Computed values

| Compound | System | Functional | Remark | Result |
|---|---|---|---|---|
| amorphous indium gallium zinc oxide with an atomic ratio of In:Ga:Zn = 1:4:1 | O atom (bonded to 2 In and 1 Ga; 2.70 Å from the defect) at an O vacancy holding two H (charge 0; as two H on metals; the missing O was bonded to 3 Ga; nearest metals Ga at 2.1 Å, Ga at 2.3 Å, Ga at 2.9 Å, Zn at 3.0 Å and Ga at 3.2 Å) | r2SCAN | such values missed their lab check; a learned potential made the glass; includes a lasting rearrangement of the glass | ¹⁷O C_Q 5.34 MHz; asymmetry parameter η of the electric field gradient tensor 0.31 |
| amorphous In-Ga-Zn oxide (In:Ga:Zn = 2:3:1) | O atom (bonded to 2 In and 1 Ga; 2.86 Å from the defect) at an O vacancy (charge 0; the missing O was bonded to 3 In; nearest metals In at 1.8 Å, In at 2.0 Å, In at 2.5 Å, Zn at 3.4 Å and Ga at 3.5 Å) | LAK on r2SCAN geometries | such values missed their lab check; a learned potential made the glass | ¹⁷O C_Q 5.84 MHz |